- a-SiO2 (4.1 OH/nm²), reaction O-H* + Ti(NMe2)4 → O-Ti(NMe2)3* + HNMe2 (Ti(NMe2)4 = tetrakis(dimethylamido)titanium), 1.45 nm² cell: ωB97M-V//r2SCAN+rVV10 (remark: r2SCAN+rVV10 missed its lab check on barriers; a higher saddle may lie on the way; an unconfirmed saddle; one patch of a glass that a learned potential made; the saddle may be that of another motion; the slab has a lower form) apparent activation energy relative to the separated reactants -1.34 eV, largest barrier from a minimum on the path itself 0.01 eV